According to LDA, Hf2ZrTiTe8 (space group C2/m) has a mean density of states in a window of roughly ±0.4 eV centred on EF of 0.393 states/eV per atom.
According to PBEsol, Al replacing W (Al_W) (site 2 of 2) in gamma-tungsten trioxide (substitution level 1/8) has a net spin magnetisation per cell of 3 μ_B.